Calculated properties

## hexagonal Ti$_6$AlBSb in P$\bar{6}$
PET-OMat-S (machine-learned potential) results
minimum optical phonon frequency ω$_{min}$ at the Γ point (imaginary modes negative): 126.2 cm-1

## tetragonal Ba$_3$HfTi$_2$O$_9$ in P4mm
DFT-PBE results
minimum optical phonon frequency ω$_{min}$ at the Γ point (imaginary modes negative): -266.7 cm-1

## rhombohedral magnesium metastannate in R3c, uniaxial strain ∥ [0001]: -3%
rigid-ion Morse (force field) results
minimum optical phonon frequency ω$_{min}$ at the Γ point (imaginary modes negative): 190.1 cm-1

## orthorhombic LuSc$_2$N$_3$ in Immm, uniaxially strained by +2.4% along [001], zero transverse strain
MACE-MPA-0 (machine-learned potential) results
minimum optical phonon frequency ω$_{min}$ at the Γ point (imaginary modes negative): 160.6 cm-1

## rock-salt ZrN in Fm-3m, +1.6% biaxial strain in the (001) plane
WC results
minimum optical phonon frequency ω$_{min}$ at the Γ point (imaginary modes negative): 449.4 cm-1

## monoclinic Na$_2$ZnHfO$_4$ in C2/m, under +1.2% shear between [010] and [100]
SevenNet-l3i5+D3(BJ) (machine-learned potential) results
minimum optical phonon frequency ω$_{min}$ at the Γ point (imaginary modes negative): 103.3 cm-1

## hexagonal KSn2AsBr2 in P-6m2, sheared by +2.4% between the [0001] and [11-20] axes
DFT-PBEsol results
minimum optical phonon frequency ω$_{min}$ at the Γ point (imaginary modes negative): 47.12 cm-1

## monoclinic TaAsO in P2$_1$/c
MACE-MPA-0 (machine-learned potential) results
minimum optical phonon frequency ω$_{min}$ at the Γ point (imaginary modes negative): 14.89 cm-1

## RbCl in Pm-3m, +2.4% biaxial strain in the (110) plane, other dimensions held
DFT-PBEsol results
minimum optical phonon frequency ω$_{min}$ at the Γ point (imaginary modes negative): 77.89 cm-1
mean clamped-ion dielectric constant: 2.684
zero-frequency electronic refractive index (directional average): 1.638
measured: unstrained RbCl (Fm-3m): refractive index 1.479 (at 2000 nm); unstrained RbCl (NaCl type, Fm-3m): electronic permittivity 2.2 (infrared reflectivity oscillator fit)

## hexagonal K$_3$Na$_3$Bi$_2$ in P$\bar{6}$m2
PET-OMat-S (machine-learned potential) results
minimum optical phonon frequency ω$_{min}$ at the Γ point (imaginary modes negative): 25.00 cm-1

## orthorhombic Cs$_3$Cl$_2$Br in Immm, uniaxial strain ∥ [100]: -1.2%
DFT-PBEsol results
minimum optical phonon frequency ω$_{min}$ at the Γ point (imaginary modes negative): 40.33 cm-1
mean clamped-ion dielectric constant: 2.560
zero-frequency electronic refractive index (directional average): 1.600

## monoclinic Ge$_2$STe in Pm, (001) biaxial strain, ε = +0.8%
PET-OMat-S (machine-learned potential) results
minimum optical phonon frequency ω$_{min}$ at the Γ point (imaginary modes negative): 69.15 cm-1